monoclinic PtPdZn4(110) slab (C2/m), 13.4 Å thick by optB86b-vdW (remark: doubtful: it includes the strain energy of another functional's geometry) => surface energy per unit area 1.42 J/m2
tetragonal Ag2AuVS4(100) slab (I-42m), 11.1 Å thick by DFT (PBEsol) => mean nearest-neighbour (NN) spacing 2.255 angstrom, slab thickness between the outermost nuclei 11.45 angstrom, shortest interatomic distance d_min 2.099 angstrom
2H-barium nickelate (P63/mmc), Ca substituting for Ni (CaNi), substitution level 1/6 by DFT (r2SCAN) => a 5.673 angstrom, unit-cell parameter c 4.999 angstrom, doped-site bond distance d_avg, averaged over the 6 nearest neighbours 2.248 angstrom, lattice volume change on a per-atom basis 5.502 %
InGaS2Se (Cm), (010) surface, 7.6 Å film by PET-OMat-S+D3(BJ) (machine-learned potential) => surface energy per unit area 0.44 J/m2
monoclinic Na2CdPbO4 (P2/m), neutral Na vacancy (VNa) (site 1 of 2), pure-element reservoirs, 32-atom supercell by r2SCAN+rVV10 (remark: doubtful: it includes the strain energy of another functional's geometry) => E_form 4.48 eV
cubic VMo3(110) slab (Fm-3m), 4.4 Å thick by HISS => theoretical E_g 0.00 eV
trigonal NbW3S3Se5 (P3m1), neutral S vacancy (VS) (site 1 of 3), pure-element reservoirs, 36-atom supercell by hybrid DFT (HSE06) (remark: doubtful: it includes the strain energy of another functional's geometry) => E_form 3.68 eV
monoclinic PtTa2Te2Se4 (C2/m) by SevenNet-0 (machine-learned potential) (remark: doubtful: it includes the strain energy of another functional's geometry) => heat of formation -0.59 eV per atom
Mg3CdZn2Te6 (Cm) by DFT (PBEsol) => heat of formation -0.59 eV per atom
tetragonal HfTi2C2N(110) slab (I4mm), 4.4 Å thick by HSE03+SOC (remark: doubtful: it includes the strain energy of another functional's geometry) => surface energy per unit area 1.69 J/m2
orthorhombic PrIrGe (Pnma) by DFT (r2SCAN) => net spin moment 0.70 μ_B/atom
Ba3Mg2As4 (C2/m), (010) surface, 9.1 Å film by HSEsol => theoretical smallest valence-to-conduction band gap at the same k-point 0.761 eV